DFT results

formula	space group	case	functional	electron affinity [eV]
ScSeS	P-1	(010) surface, 9.6 Å film	r2SCAN+SOC	4.1
monoclinic Cd1 Cu2 S3 Se1 Si1 (010) surface	Cm	3.9 Å thick	r²SCAN	3.9
trigonal S2 Se1 Zn3 (10-10) surface	P31m	5.8 Å thick	LDA	3.8
monoclinic Al3 As4 In2 P1 (010) surface	Cm	6.1 Å thick	HSE12	4.6
CsNa5Bi2	P3m1	(11-20) surface, 10.9 Å film	HSE06	2.8
tetragonal Cu1 Ge2 O7 Sr2 (100) surface	P-42₁m	4.1 Å thick	r2SCAN+D3(BJ)	3.7
tetragonal Pb₄CdS₅ (lead cadmium sulfide)	I4/m	(001) surface plane, 8.8 Å thick	r²SCAN	3.3
monoclinic InSe₂ (indium selenide)	C2/m	sheet, layer number N = 1	HSE03	4.7
monoclinic Cl2 Se2 Th1	C2/m	sheet, layer number N = 1	HSE12	3.5
monoclinic Ag2 O3 S1 (001) surface	P2₁/c	14.1 Å thick	WC	3.4
ZrSn2S4Se2	C2/m	sheet, 2 layers	LDA	5.9
monoclinic NbCuTe₂ (niobium copper telluride)	P2₁/m	(010) surface plane, 3.8 Å thick	HSE06	4.2
CsBr	P63/mmc	(10-10) surface, 12.9 Å film	HSE06	0.7
Rb2CdO2	Pbcn	(001) surface, 6.3 Å film	PBEsol	1.2
rhombohedral Cd1 Pb3 S2 Se2 (11-20) surface	R-3m	8.3 Å thick	PBEsol	3.6
trigonal KLi₂LuSb₂ (potassium lithium lutetium antimonide)	P-3m1	(11-20) surface plane, 4.6 Å thick	rMS-RPBEl	2.3